Computed values

interstitial W in a-SiCN:H with 39 at.% H, mean over cells' lowest sites
functional: r²SCAN+rVV10 on r²SCAN geometries
remark: not checked against measurements; the glass is a bond-switching model
(+/2+) CTL above the VBM: 0.55 eV
(0/+) CTL above the VBM: 0.92 eV

otherwise H-terminated Si(110), band of the Si-H stretch of SiH bonded to three Si (2 modes per cell) beside the reacting site before the step BH3(g) → BH2* + H* (at two bonded surface atoms (bare Si and bare Si)), 1.3 nm² cell
functional: rev-vdW-DF2
remark: not checked against measurements
per-cell infrared absorption intensity for light polarized normal to the surface: 20 km/mol

amorphous mixed oxide of indium, gallium and zinc in the atomic proportions 1:3:2, O atom (bonded to 2 In, 1 Ga and 1 Zn; to 2 In and 1 Ga without the defect; 3.67 Å from the defect) at an O vacancy (charge 0; the missing O was bonded to 1 In, 1 Ga and 2 Zn; nearest metals In at 1.5 Å, Zn at 1.8 Å, Ga at 2.0 Å, Zn at 2.5 Å and Ga at 3.6 Å)
functional: HSE06 on r²SCAN geometries
remark: such values missed their lab check; a learned potential made the glass
¹⁷O quadrupole coupling constant (C_Q): 4.05 MHz

a-InGaO (In:Ga = 1:5), O atom (bonded to 1 In and 2 Ga; 3.83 Å from the defect) at interstitial H (charge +1; as a hydroxyl; nearest metals Ga at 2.3 Å, Ga at 2.5 Å, Ga at 2.6 Å, Ga at 3.0 Å and Ga at 3.2 Å)
functional: LAK on r²SCAN geometries
remark: such values missed their lab check; a learned potential made the glass
¹⁷O quadrupole coupling constant (C_Q): 4.72 MHz

BSG (Si₃₀B₈O₇₂, B:Si = 4:15), one HF molecule, at one cell's bottleneck, in a ring of 6 Si, 1 B and 7 O atoms, centred 2.13 Å from the nearest atom of the undisturbed glass, closest contact H to O 1.59 Å
functional: r²SCAN+rVV10
remark: the glass is a bond-switching model; one of the path's saddles is unconfirmed, so the barrier may be too low
hop distance over the barrier: 3.5 Å
max net atomic shift over the hop (glass atoms only): 0.2 Å
energy barrier for that single jump from its higher-energy side at coarser settings: 0.24 eV
single-hop migration barrier from the deeper site (coarser settings): 0.31 eV

AlN (P63mc), ordered alloy with Sn on 1 of 8 Al sites, wurtzite structure, neutral Al7SnN8 cell of symmetry Cm, in tension along [0001], other stresses relaxed
functional: PBEsol
remark: not checked against measurements; may be of another magnetic state; the cell distorts with no load, and only one orientation of that was followed; earlier instabilities weren't tested
ideal tensile strength (first maximum of the true stress): 29.8 GPa
critical engineering strain εc at peak tensile stress: 12.5 %
relative change in ideal tensile strength (ITS) compared with the undoped material: -27.6 %

NiSi (Pnma), O trapped at a vacancy of Ni, O next to 3 Si, including the vacancy's formation, O taken from O2 gas, removed Ni referred to the pure element
functional: RPBE on rescaled r²SCAN geometries
remark: not checked against measurements
solution energy without ZPE correction: 0.27 eV
solution energy including r2SCAN zero-point energy: 0.32 eV

α-cristobalite SiO₂(101) at a hydroxyl coverage of 4.9 nm⁻² (one OH per silanol Si), reaction O-Al(iBu)2* + H → O-Al(iBu)* + isobutane (ligand's removal by a hydrogen atom; following O-H* + Al(iBu)3 → O-Al(iBu)2* + isobutane; the grafted Al is bonded to one O and one OH of the surface), 1.63 nm² cell
functional: RPBE//r²SCAN+rVV10
remark: not checked against measurements; no other adsorption site was searched
pre-reaction adsorption energy (negative = energetically favorable): 0.07 eV

a-InZnO (In:Zn = 5:1), H atom (neighbours In at 1.89 Å (which has 5 O), In at 1.92 Å (5 O); nearest O at 2.37 and 2.51 Å) at an O vacancy with one H 3.6 Å away (charge 0; as H on metal; the missing O was bonded to 4 In; the metals nearest to the vacant site are In at 2.0 Å, In at 2.2 Å, In at 2.4 Å, In at 2.5 Å and In at 3.5 Å)
functional: LAK on r²SCAN geometries
remark: a learned potential made the glass; it may ionize in a larger cell; this form is never the stable one in HSE06
site-projected s spin magnetisation (PAW sphere): 0.004 electrons

zinc-blende GaAs (#216), Ga_As–Zn_Ga pair, in its lowest form at each charge
functional: HSE06
remark: the spin is unsure; a charge isn't stable at this strain
ΔEf at -2% biaxial strain in the (001) plane, lowest-energy defect orientation, q = +1, EF = E_VBM: 142 meV
ΔEf at +2% biaxial strain in the (001) plane, lowest-energy defect orientation, q = +1, EF = E_VBM: -10 meV

IrO₂ (#136), Pᵢ diffusion
functional: RPBE on rescaled r²SCAN geometries
remark: not checked against measurements; reaching this path from the most stable site may cost more
3D migration energy barrier Em without zero-point correction: 2.79 eV
Em for 3D diffusion (incl. r2SCAN ZPE): 2.75 eV

vapour-phase ligand metathesis Ru(CH₂CHCH₂)₂(1,5-C8H12) + Al(CH₃)₃ → Ru(CH₂CHCH₂)(CH₃)(1,5-C8H12) + Al(CH₂CHCH₂)(CH₃)₂, cod: 1,5-cyclooctadiene
functional: ωB97M-V//ωB97X-D3(BJ)
Eckart tunneling coefficient of the highest-lying transition state at 100 °C: 1
Eckart tunneling coefficient of the highest-lying transition state at 200 °C: 1
Eckart tunneling coefficient of the highest-lying transition state at 300 °C: 1
Eckart tunneling coefficient of the highest-lying transition state at 400 °C: 1

diamond-cubic Ge (#227), W_Ge, at the measured lattice, charge -1, spin 1/2, about D2d symmetry, nucleus: Ge with 4 Ge at 2.45 Å, 8.01 Å from the atom with the most spin, mean of 4 alike
functional: r²SCAN on HSE06 geometries
remark: the isotropic part lacks core polarization
isotropic ⁷³Ge hyperfine constant: -1.10 MHz
b(⁷³Ge) (hyperfine tensor with A∥ = a + 2b): -0.11 MHz

MgZnO₂:Al (Pmc2₁, No. 26) with Al substituting for 3.12% of the Mg (6.6×10²⁰ cm⁻³), ordered alloy, periodic array of neutral dopants, at the undoped r2SCAN lattice, no spin-orbit coupling
functional: LAK on r²SCAN geometries
remark: not checked against measurements
rigid-band EF − E_CBM of the pure host at equal electron concentration: 0.740 eV
D(EF) for rigid bands of the pure host at matched electron density: 1.6e+21 per eV per cm³

ordered In₀.₂₅Al₀.₇₅As (#215), Mgᵢ, an ordered alloy
functional: HSE06
remark: a further charge may be stable; a lower state may be missing; the guest may have taken a host atom's site; this method missed its lab check
q_min (lowest stable charge state): 0.00 e

a-GaZnO (Ga:Zn = 5:1), O atom (neighbours Ga at 1.88 Å (which has 4 O), Ga at 1.90 Å (3 O), Zn at 2.03 Å (4 O), Ga at 2.21 Å (5 O); 2.71 Å from the defect) at interstitial H (charge -1; as H on metal; nearest metals Ga at 1.5 Å, Ga at 2.7 Å, Ga at 2.8 Å, Ga at 3.2 Å and Zn at 3.4 Å)
functional: r²SCAN
remark: such values missed their lab check; a learned potential made the glass; usually not the lowest form at this charge
¹⁷O quadrupole coupling constant (C_Q): -2.51 MHz
electric-field-gradient (EFG) asymmetry η: 0.89

one H2 molecule on free-standing graphene with a divacancy rebuilt as three pentagons and three heptagons
functional: rev-vdW-DF2 on r²SCAN+rVV10 geometries
remark: r2SCAN+rVV10 missed its lab check on the few such cases measured; the molecule can also react with the sheet
physisorption energy (negative if bound): -0.055 eV

the reaction N2H4* → NH2NH* + H* on Mo(110) precovered with 4.5 N(CH3)2 per nm², 1.12 nm² cell
functional: RPBE//rev-vdW-DF2
remark: the layer rearranges into a higher form than its reference, and a lower one may exist
activation barrier for the back reaction starting from separately adsorbed products: 2.11 eV
difference in gas-referenced transition-state energy between the covered and clean surfaces (covered − clean): 1.32 eV

fluorinated hexagonal (wurtzite) ZnO(101̄0) with a surface F density of 11.9 nm⁻², C atom (bonded to 3 H and O) of intact adsorbed MeOH, coverage 0.75 per nm²
functional: HSE06 ΔSCF on r²SCAN+rVV10 geometries
remark: its lab check passed, but had no case like this; the surface is metastable, as it has a lower form
C 1s core-level binding energy (CLBE, from the surface's pre-adsorption vacuum level, aligned to one measured peak): 292.64 eV

surface reaction PtF₄* → PtF₃* + F* over PtSi(011), Si-terminated, axes b < a < c, with a preadsorbed Pt density of 12.7 per nm², 1.58 nm² cell
functional: RPBE//rev-vdW-DF2
remark: the surface itself rearranges; the layer rearranges into a lower form than its reference; an adsorbed state may be short-lived; the layer has a lower arrangement that the search missed; counts from the reactant's rearranged layer; the top may be too high, as its layer is in a higher form than the reactant's; the layer is metastable; the top lies below the separated reactants or products
intrinsic activation energy of the surface step, from the adsorbed reactant: -0.20 eV

second intermediate in the aqueous cleavage of the Si-C bond of Si(OH)3-CH3 (a cluster model of a low-k organosilicate) by acid hydrolysis with H3O⁺, 2 further explicit waters, etchant at 1 mol/L, dissociative path; at this point: with the bond broken and nothing in its place
functional: B3LYP-D4/C-PCM
Si-C bond distance (bond to the leaving group): 3.108 Å

Ga3AlP4 (P-43m), Cr on Ga's site, an ordered alloy
functional: r²SCAN with HSE06 band edges
remark: such peaks were too low in GaN; this method missed its lab check on levels
Eem (radiative h⁺ capture, initial charge -1): 1.03 eV

surface reaction cyclo[C(CH₃)CH(SiI₂)CHCHCH]* → (MeCp)* + SiI₂* on the Sc/Si-terminated ScSi(010) slab, axes labelled so that c < a < b
functional: rev-vdW-DF2
remark: a reactant or product has no intact minimum
d(C–Si) at the transition state for the bond being cleaved: 2.74 Å
absolute value of the transition-state imaginary frequency, frozen slab: 133 cm-1
net Bader charge of the adsorbate at the transition state: -1.34 e
ZPE difference between transition state and initial state: 0.04 eV

thermal Co ALD on Co(0001) (Co(acac)2 + (CH₃)₃CNH₂), doses: 10 Pa for 2 s then 100 Pa for 10 s, with 5 s purges, acac: acetylacetonate
functional: a mean-field microkinetic model on rev-vdW-DF2 (worse than guessing on published processes)
remark: this model missed its lab check; may miss an oxide, with no Hubbard U; the model has no sink for the precursor's carbon, so any that stays limits growth; saturation is unsure, as dense layers rebuild the surface; no growth of Co, with solid C favoured; that may be false, as this functional puts deposition too far uphill
net Co growth per cycle at 100 °C: 0.00 atoms/nm²
net Co growth per cycle at 200 °C: 0.00 atoms/nm²
net Co growth per cycle at 300 °C: 0.00 atoms/nm²
net Co growth per cycle at 400 °C: 0.00 atoms/nm²

zircon-type HfSiO₄, Al_Si–Ti_Hf pair, charge +2, spin 3/2, about C1 symmetry, nucleus: Hf with 8 O at 2.05 to 2.31 Å, 4.05 Å from the atom with the most spin
functional: HSE06
remark: hardly checked against measurements for such a metal; the isotropic part lacks core polarization
¹⁷⁷Hf principal hyperfine coupling constant (smallest in magnitude): -5.65 MHz
intermediate-magnitude principal value of the ¹⁷⁷Hf hyperfine tensor: -6.07 MHz
principal component of A(¹⁷⁷Hf) with the largest absolute value: -6.47 MHz

freestanding (001)-oriented Hf₀.₅Zr₀.₅O₂ thin film 6 cation layers thick, cut from the ferroelectric orthorhombic Pca2_1 phase, polar axis c, Hf and Zr in alternate planes, 1×2 cell, with 2 × (OH⁻ added on the positive face and H⁺ added on the negative face), doped with 1 Mg for Hf and 1 O vacancy per 53 Å² cell, dopants in the outermost cation layer at the polarization's positive face
functional: one-shot HSE06 on r²SCAN+rVV10 orbitals and geometries
remark: not checked against measurements
E_sol(Mg), rock-salt MgO consumed, monoclinic HfO₂ released: 0.179 eV per Mg

Hf₀.₅Zr₀.₅O₂ (orthorhombic, (100) orientation) on SiO₂ (amorphous), Si atom (bonded to 3 O at 1.63 to 1.65 Å and 1 Si at 2.39 Å; 1.4 Å from the defect's centre; 4.1 Å into the amorphous SiO2 from the interface) at an O vacancy (charge 0; 3.0 Å into the amorphous SiO2 from the interface) in a stack
functional: PBEsol ΔSCF on HSE06 geometries
remark: atoms' shifts narrowly missed their lab check; one small model of the interface; the alloy is an ordered stand-in; the frozen core made Si's shifts 12% too large in test molecules
Si 2p binding energy shift with respect to the same atom without the defect: -0.59 eV
initial-state component of the Si 2p CLS vs. the same atom in the defect-free cell: -0.17 eV
screening part of the defect-induced Si 2p core-level shift (same atom, with vs. without the defect): -0.42 eV

ordered Hf₀.₅Zr₀.₅O₂ (#7), La_Hf–V_O pair, polar orthorhombic phase, Hf and Zr in alternate (001) planes, charge -3, on the O site with 2 Hf at 2.04 to 2.13 Å and 1 Zr at 2.17 Å
functional: r²SCAN
remark: the vacancy's electrons may be shared out unevenly
Bader partial charge q on one oxygen atom lying 3.0 Å from the defect center: -1.35 e
average Bader charge of 2 O atoms 3.1 Å from the defect center: -1.35 e
Bader partial charge q on one zirconium atom lying 3.2 Å from the defect center: 2.45 e
Bader partial charge q on one oxygen atom lying 3.3 Å from the defect center: -1.38 e
Bader partial charge q on one zirconium atom lying 3.3 Å from the defect center: 2.45 e
Bader partial charge q on one oxygen atom lying 3.4 Å from the defect center: -1.33 e

a shorted capacitor of wurtzite Al0.67Sc0.33N (0001) between Mo(110) electrodes, 8 cation planes thick, ordered alloy with zigzag chains of the rarer cation, bcc Mo strained to fit the film, abrupt single-domain model, with Al in place of the metal of the electrode's first plane at its top interface, polarized away from the top interface
functional: TASK on r²SCAN+rVV10 geometries
remark: not checked against measurements; an electrode reconstructed
ΔΦB,n,top relative to the unmodified interface: -0.34 eV

reaction Rh(acac)(cod)* → Rh(acac)* + cod* on Rh(111) precovered with 5.1 H per nm², 1.57 nm² cell, acac: acetylacetonate, cod: 1,5-cyclooctadiene
functional: rev-vdW-DF2
remark: this method missed its lab check on clean surfaces' barriers; any barrier to entering the layer is left out; only an estimate, as no saddle converged
transition-state energy referenced to the vapour-phase reactant: -0.63 eV

aqueous species Y(C₂H₃O₂)₂(H₂O)₅⁺, tricapped trigonal prismatic, singlet, ligand bound by 4 carboxyl O; ligand, in any protonation state: acetate
functional: B3LYP-D4/C-PCM with no outer waters
shortest Y–O bond distance to the ligand's carboxyl O: 2.411 Å
maximum Y–O(carboxyl) bond distance: 2.456 Å
distance from Y to the nearest coordinated water oxygen: 2.431 Å
longest Y–OH2 bond length: 2.469 Å

the reaction Cu(acac)2(g) + 4 Al(CH3)3(g) → CuAl2(s) + 2 Al(acac)(CH3)2(g) + 8 CH3(g), acac: acetylacetonate
functional: r²SCAN+rVV10//rev-vdW-DF2
remark: this method missed its lab check, putting depositions too far uphill
ΔE_rxn (electronic): 7.24 eV
free energy of reaction, ΔGr, at 200 °C and a partial pressure of 1 bar for each gas: 3.68 eV
free energy of reaction, ΔGr, at 300 °C and a partial pressure of 1 bar for each gas: 3.06 eV
free energy of reaction, ΔGr, at 400 °C and a partial pressure of 1 bar for each gas: 2.45 eV